* AlCu$_{2}$Pt (Pmm2): PBEsol bulk modulus 179 GPa
* AlSc$_{5}$YN$_{7}$ (R3m): MACE-MPA-0 (machine-learned potential) formation energy -1.76 eV per atom
* Zr$_{3}$HfSc (Cm), (001) in-plane biaxial strain of +2.4%: HSE06 (remark: without LO-TO splitting) highest zone-center phonon frequency 186 cm⁻¹
* LaTi2Si2C (P4/mmm): LAK density of states within about 0.2 eV of the Fermi level 0.387 states/eV per atom
* Li$_{3}$FrS$_{2}$ (P$\bar{3}$m1), under biaxial strain of +2% in the (10$\bar{1}$0) plane, other dimensions fixed: r2SCAN lowest optical phonon at the zone centre (negative if imaginary) 13.32 cm⁻¹, mean electronic relative permittivity 2.707, long-wavelength refractive index (mean over directions) 1.645
* ordered SnCl$_{1.5}$Br$_{0.5}$ (Cmcm): rVV10 hole mass (harmonic mean over directions) 1.506 m_e
* Li2HgSnSeTe3 (Cm), +2.4% uniaxial strain along [010]: HSE06 calculated band gap 1.14 eV
* AlGa$_{2}$P$_{2}$As (Imm2): PET-OMAD-S (machine-learned potential) shear modulus (Hill average) 41.48 GPa, Young's modulus (Hill average) 104.9 GPa, Poisson's ratio (Hill average) 0.264, Vickers hardness (empirical estimate) 6.263 GPa, longitudinal speed of sound in a polycrystal 5.693 km/s, transverse speed of sound in a polycrystal 3.224 km/s
* KMg2InSe2S2 (Fmm2): PBEsol mean electronic relative permittivity 4.928, long-wavelength refractive index (mean over directions) 2.220
* WAg$_{2}$Te$_{4}$ (I$\bar{4}$2m): rev-vdW-DF2 mean electron effective mass 0.60 electron masses
* LaSr$_{2}$NaTe$_{4}$ (P2/m): PET-OMAD-S (machine-learned potential) (remark: without LO-TO splitting) highest zone-center phonon frequency 150 cm⁻¹
* AlInO$_{3}$ (R3m): TASK mean electron effective mass 0.33 electron masses